Simulation summary

compound & space group & case & functional & remark & result \\
\hline
rutile tin(IV) oxide & - & Cr-on-Sn substitution (Cr_Sn), total magnetic moment 2 μB for q = +2 and 1 μB for q = +1 & HISS & the spin is unsure; this method missed its lab check & transition level above valence band (+2/+1) 1.01 eV; transition level below conduction band (+2/+1) 3.04 eV \\
cubic Sc2O3 & Ia-3 & F on O's site next to Zr on Sc's site, in its lowest form at each charge & r2SCAN meta-GGA & the supercell may bias an open shell's anisotropy; not checked against measurements & lowest principal value of the elastic dipole (positive if it expands the crystal) (charge -1, Fermi level at the valence band top) 9.9 eV; middle principal value of the elastic dipole (positive if it expands the crystal) (charge -1, Fermi level at the valence band top) 10.9 eV; highest principal value of the elastic dipole (positive if it expands the crystal) (charge -1, Fermi level at the valence band top) 12.6 eV \\
reaction Ru(Me-amd)2(CO)2* → Ru(Me-amd)2(CO)* + CO* on Ru(0001) precovered with 3.8 NH per nm² & - & 1.59 nm² cell, Me-amd: N,N'-dimethylacetamidinate & harmonic transition-state theory on RPBE//rev-vdW-DF2 & may be too fast, as any rise to the separated fragments isn't counted & log10 of the reaction probability per collision from the gas (300 °C, if the layer doesn't block it) -19.7 \\
amorphous In-Ga-Zn-O (In:Ga:Zn = 10:1:1) & - & O atom (bonded to 4 In; 3.01 Å from the defect) at interstitial H (charge -1; as a hydroxyl; nearest metals In at 2.5 Å, In at 2.7 Å, In at 2.8 Å, Ga at 2.8 Å and Ga at 2.9 Å) & r2SCAN meta-GGA & such values missed their lab check; a learned potential made the glass; it may ionize in a larger cell; metals trap two of the electrons, and in HSE06 such forms are almost never as stable as charge +1 & quadrupole coupling C_Q of ¹⁷O -3.07 MHz; field-gradient asymmetry η 0.50 \\
individual Ta adatom at the Al(111) B-step with triangular microfacets & - & - & RPBE & the adatom is metastable, as it's lower once it enters or rearranges the surface; the adatom is partly embedded, or the surface buckles under it & energy at the step's foot relative to the terrace -1.547 eV \\
amorphous HfO2 bearing 6.7 fluorine atoms per square nanometer & - & surface Hf atom (bonded to 5 O and F, and to F of the adsorbate; 3.3 Å below the adsorbate-free surface's top heavy atom) beside intact adsorbed MoF6, surface coverage 0.84 nm⁻² & r2SCAN ΔSCF on r2SCAN+rVV10 geometries & its lab check passed, but had no case like this; one small patch, and a learned potential made the glass; the surface is metastable, as it has a lower form; its calibration, in a metal, may not carry over; a bond of the surface opens; less sure for a transition metal in a compound & core-level Hf 4f7/2 binding energy (from the vacuum level of the adsorbate-free surface, calibrated to one measured line) 22.40 eV \\
gaseous GaMe2(Me-amd) & - & name: (N,N'-dimethylacetamidinato)dimethylgallium & binary-encounter-Bethe (BEB) theory on G0W0 levels//ωB97X-D3(BJ) & not checked against measurements & total electron-impact ionization cross section at 10 eV 0.495 Å²; total electron-impact ionization cross section at 12 eV 1.47 Å²; total electron-impact ionization cross section at 15 eV 3.93 Å²; total electron-impact ionization cross section at 20 eV 9.58 Å²; total electron-impact ionization cross section at 30 eV 17.6 Å²; total electron-impact ionization cross section at 50 eV 24.1 Å² \\
zinc blende Al0.75Sc0.25N:As with As on 8.33% of anion sites & - & zero external stress, random alloy modelled by one Al36Sc12N44As4 SQS & HSE06 on r2SCAN+rVV10 geometries & not checked against measurements & energy relative to the wurtzite phase 113.7 meV per formula unit \\
amorphous HfAl2O5 & - & one Kr atom, at one cell's lowest site, centred 0.72 Å from the nearest atom of the undisturbed glass, closest contact Kr to O 2.63 Å & rev-vdW-DF2 on r2SCAN+rVV10 geometries & not checked against measurements; a learned potential made the glass; bonds of the glass change; counted from a lower form of the glass & solution energy (from the free gas, negative if bound) 2.68 eV \\
SiH3SiH2SiH2 adsorbed on the Ni/Si-terminated (111) surface of NiSi precovered with 1.9 dmap per nm² & - & 1.54 nm² cell, dmap: 1-dimethylamino-2-propoxide & RPBE//rev-vdW-DF2 & the same calculation in rev-vdW-DF2 missed its lab check on clean surfaces; the layer has a lower arrangement that the search missed; the clean surface's cell may differ in width & change in adsorption energy from the clean surface (positive if weaker) -0.48 eV \\
H-covered Ge(110) with one adatom bound to each topmost Ge & - & etch step (*Ge)(*GeH)2Ge• + FNO(g) → (*Ge)(*GeH)2GeF + NO(g) (the dangling bond taking F from FNO), simulation box with 1.36 nm² in-plane area & r2SCAN+rVV10 & - & length of the new Ge-F bond in the product 1.78 Å \\
BN & F-43m & C on B's site next to interstitial H, charge +1, spin 1/2, about C3v symmetry, nucleus: B with 4 N at 1.54 to 1.62 Å, 2.58 Å from the atom with the most spin, mean of 6 alike & HSE06 hybrid DFT & - & quadrupole coupling eQVzz/h of ¹¹B 0.79 MHz; field-gradient asymmetry η 0.18; net spin on the atom (in its Voronoi cell) 0.006 electrons; net s spin on the atom (in its PAW sphere) 0.001 electrons; net p spin on the atom (in its PAW sphere) 0.003 electrons \\